DFT results

Task: estimate the r2SCAN on r2SCAN+rVV10 geometries result for a Se atom (in HSe; bonded to H, and to Zr of the surface; accepting 2 H bonds from O) of reacted H2Se (split into HSe (on Zr) and H (on O)) on hydroxylated (-111) face of monoclinic-phase ZrO2 bearing 4.5 bridging OH groups per square nanometer (surface coverage 0.75 nm⁻²) (remark: other products may be lower).
Answer: Q_Bader of Se (ground state) -0.51 e, Bader charge of Se with the core hole (hole charge included) -0.15 e and increase in the adsorbate's Bader electron population with the core hole (an overestimate of the charge transfer) 0.30

Task: estimate the r²SCAN result for cleavage through a sheet of Se on Cu sites in the (100) plane of Cu (Fm-3m) (3.92 Se per nm² or 1 per 4 primitive cells of the plane, neutral cell, cut between atomic planes 1.79 Å apart, with Se on the relaxed surface after cleaving).
Answer: q_Bader(Se) -0.56 e, minimum Se-Cu distance 2.573 Å and z(Se) − z(topmost host atom) 0.51 Å

Task: estimate the r2SCAN+rVV10 result for gallium selenide (GaSe) (No. 194) (structure type: β-GaS).
Answer: q_Bader(Se), 3-fold Ga-coordinated site -0.73 e and Bader charge of Ga on the site with 1 Ga and 3 Se neighbors 0.73 e

Task: estimate the r²SCAN result for Se on S's site next to interstitial H in 2H-MoS2 (P63/mmc) (2H polytype, at the measured lattice, charge -1, atom: Se with 3 Mo at 2.52 to 2.53 Å and 7 S at 3.18 to 3.24 Å, part of the defect).
Answer: QTAIM atomic charge of Se in the ground state -0.41 e